First-principles data

Pb₂P₂Se₆ (space group P2₁/c) by r²SCAN+rVV10 shifted to the HSE06 gap -> refractive index at long wavelengths 3.03, electronic permittivity 9.20, refractive index at 589 nm 3.43, birefringence at long wavelengths 0.069, birefringence at 589 nm 0.095, onset of direct absorption at 1 per μm 2.57 eV
C₁₆H₁₁N₄O₃Re (space group P-1) by r²SCAN+rVV10 shifted to the HSE06 gap -> refractive index at long wavelengths 1.95, electronic permittivity 3.82, refractive index at 589 nm 2.06, birefringence at long wavelengths 0.311, birefringence at 589 nm 0.380, onset of direct absorption at 1 per μm 2.70 eV
CuMg₁₄NiO₁₆ (space group P4/mmm) by r²SCAN+U shifted to the HSE06 gap -> refractive index at long wavelengths 1.75, electronic permittivity 3.06, refractive index at 589 nm 1.80, birefringence at long wavelengths 0.160, birefringence at 589 nm 0.248, Abbe number 14
CsPaSe₃ (space group Pm-3m) by r²SCAN shifted to the HSE06 gap with spin–orbit coupling -> refractive index at long wavelengths 2.87, electronic permittivity 8.25, refractive index at 589 nm 3.10, onset of direct absorption at 1 per μm 1.24 eV, theoretical onset above band gap 0.00 eV, onset of direct absorption at 10 per μm 1.39 eV